Simulation summary

Mo(NtBu)2(NMe2)2 adsorbed on amorphous SiO2 with 4.1 Si-CH3 per nm², coverage 0.34 per nm², intact
functional: HSE06-D3//r2SCAN+rVV10
remark: not checked against measurements; one small patch, and a learned potential made the glass
electronic adsorption energy ΔE$_{ads}$, exothermic negative: -1.02 eV

glassy InGaZnO$_4$, Ga atom (bonded to 5 O; 3.83 Å from the defect) at an O vacancy (charge +2; the missing O was bonded to 1 In and 3 Zn; nearest metals Zn at 2.0 Å, Zn at 2.1 Å, In at 2.3 Å, Zn at 2.6 Å and In at 3.2 Å)
functional: LAK on r2SCAN geometries
remark: such values missed their lab check; a learned potential made the glass
⁷¹Ga quadrupolar coupling constant C_Q: -20.2 MHz